Calculated properties

pyrochlore Ir2Nd2O7, neutral O vacancy (V_O) by PBEsol (remark: 4f moments left out) → vacancy-induced change in total magnetic moment 0.00 Bohr magnetons
AsCu2O4 (I41/amd), neutral O vacancy (V_O) by r2SCAN → vacancy-induced change in total magnetic moment 0.00 Bohr magnetons
calcium gold silicide Ca2AuSi3 (P6/mmm), neutral Ca vacancy (V_Ca) by r2SCAN → vacancy-induced change in total magnetic moment 0.00 Bohr magnetons
GaLaO6SrTi (R3), neutral O vacancy (V_O) by r2SCAN → vacancy-induced change in total magnetic moment 0.00 Bohr magnetons
manganese indium nitride Mn2InN (P63/mmc), neutral In vacancy (V_In) by PBEsol → vacancy-induced change in total magnetic moment 0.00 Bohr magnetons
cadmium manganese telluride CdMnTe2 (P-4m2), neutral Te vacancy (V_Te) by r²SCAN+rVV10 → vacancy-induced change in total magnetic moment 0.00 Bohr magnetons
silver zinc tin telluride Ag2ZnSnTe4 (I-4), neutral Te vacancy (V_Te) by HSE06+D3 → vacancy-induced change in total magnetic moment 0.00 Bohr magnetons
K2BiSbTe4 (R-3m), neutral Sb vacancy by r²SCAN+rVV10 → vacancy-induced change in total magnetic moment 1 Bohr magnetons
lithium hafnium oxide Li8HfO6 (R-3), neutral O vacancy (V_O) by r2SCAN → vacancy-induced change in total magnetic moment 0.00 Bohr magnetons
MnCo3NiAl5 intermetallic (R3m), neutral Mn vacancy (V_Mn) by r2SCAN → vacancy-induced change in total magnetic moment -5.81 Bohr magnetons
Br2I3NaSn2 (Cmcm), neutral Sn vacancy (V_Sn) by r2SCAN → vacancy-induced change in total magnetic moment 0.00 Bohr magnetons
zirconium indium carbide Zr4InC2 (P63/mmc), neutral C vacancy (V_C) by r2SCAN → vacancy-induced change in total magnetic moment 0.57 Bohr magnetons